DFT results

orthorhombic Cd4CaBaAs4 (space group Cmmm, #65) | GGA-PBEsol | atomic volume 24.4 Å3/atom
trigonal BiInAu2Ni (space group P3m1, #156) | MACE-MPA-0 (machine-learned potential) | atomic volume 23.3 Å3/atom
orthorhombic SnHgCu2Te4 (space group Ama2, #40) | BEEF-vdW | atomic volume 32.2 Å3/atom
cubic SnHgSr2 (space group Fm-3m, #225) | GGA-PBEsol | atomic volume 31.3 Å3/atom